Calculated properties

YPd2Zn [P63/mmc]; r2SCAN meta-GGA; second-order elastic constant C11 172 GPa; second-order elastic constant C12 95.6 GPa; second-order elastic constant C13 78.4 GPa; second-order elastic constant C33 160 GPa; second-order elastic constant C44 36.7 GPa
Mg4Ga3 [P-3]; r2SCAN meta-GGA; second-order elastic constant C11 93.9 GPa; second-order elastic constant C12 32.6 GPa; second-order elastic constant C13 50.0 GPa; second-order elastic constant C33 32.2 GPa; second-order elastic constant C44 24.3 GPa; second-order elastic constant C14 -1.6 GPa
Cu2ZnHfS4 [I-42m]; r2SCAN meta-GGA; second-order elastic constant C11 102 GPa; second-order elastic constant C12 77.1 GPa; second-order elastic constant C13 67.9 GPa; second-order elastic constant C33 97.3 GPa; second-order elastic constant C44 25.4 GPa; second-order elastic constant C66 33.2 GPa
BiGeF7 [P21]; r2SCAN meta-GGA; second-order elastic constant C11 54.3 GPa; second-order elastic constant C12 30.0 GPa; second-order elastic constant C13 32.1 GPa; second-order elastic constant C22 55.2 GPa; second-order elastic constant C23 19.5 GPa; second-order elastic constant C33 127 GPa
BaHBr [P4/nmm]; r2SCAN+rVV10; second-order elastic constant C11 63.2 GPa; second-order elastic constant C12 22.9 GPa; second-order elastic constant C13 25.1 GPa; second-order elastic constant C33 43.2 GPa; second-order elastic constant C44 19.7 GPa; second-order elastic constant C66 25.3 GPa
Rh2Al9 [P21/c]; r2SCAN meta-GGA; second-order elastic constant C11 222 GPa; second-order elastic constant C12 75.6 GPa; second-order elastic constant C13 50.8 GPa; second-order elastic constant C22 227 GPa; second-order elastic constant C23 63.2 GPa; second-order elastic constant C33 217 GPa
Ta14AuS2 [R-3]; r2SCAN meta-GGA; second-order elastic constant C11 323 GPa; second-order elastic constant C12 140 GPa; second-order elastic constant C13 165 GPa; second-order elastic constant C33 350 GPa; second-order elastic constant C44 111 GPa; second-order elastic constant C14 8.7 GPa
ZnFeO(BO3) [Pmc21]; r2SCAN+U; second-order elastic constant C44 90.1 GPa; second-order elastic constant C55 43.1 GPa; second-order elastic constant C66 50.6 GPa
Mn3Cr3W2O16 [P1]; r2SCAN+U; second-order elastic constant C45 -1.2 GPa; second-order elastic constant C46 1.9 GPa; second-order elastic constant C56 8.7 GPa
Mg2CuZn [Cmcm]; r2SCAN meta-GGA; second-order elastic constant C11 127 GPa; second-order elastic constant C12 37.3 GPa; second-order elastic constant C13 29.3 GPa; second-order elastic constant C22 140 GPa; second-order elastic constant C23 28.5 GPa; second-order elastic constant C33 153 GPa
AlTaS4 [P2/m]; r2SCAN+rVV10; second-order elastic constant C46 -1.8 GPa
La4Rh3Si [Pmm2]; r2SCAN meta-GGA; second-order elastic constant C44 31.4 GPa; second-order elastic constant C55 7.5 GPa; second-order elastic constant C66 14.4 GPa
Sc4NiPt3 [Pmmm]; r2SCAN meta-GGA; second-order elastic constant C44 34.4 GPa; second-order elastic constant C55 55.2 GPa; second-order elastic constant C66 56.4 GPa
Mg5Rh4Ga2 [P-1]; r2SCAN meta-GGA; second-order elastic constant C24 4.4 GPa; second-order elastic constant C25 -0.4 GPa; second-order elastic constant C26 -14.3 GPa; second-order elastic constant C34 -6.0 GPa; second-order elastic constant C35 -1.0 GPa; second-order elastic constant C36 15.4 GPa
YPd8Au2 [C2/m]; r2SCAN meta-GGA; second-order elastic constant C11 238 GPa; second-order elastic constant C12 138 GPa; second-order elastic constant C13 101 GPa; second-order elastic constant C22 195 GPa; second-order elastic constant C23 139 GPa; second-order elastic constant C33 237 GPa
Ag3Sc3ZrS8 [R-3m]; r2SCAN meta-GGA; second-order elastic constant C11 134 GPa; second-order elastic constant C12 44.5 GPa; second-order elastic constant C13 43.9 GPa; second-order elastic constant C33 80.4 GPa; second-order elastic constant C44 1.9 GPa; second-order elastic constant C14 -1.7 GPa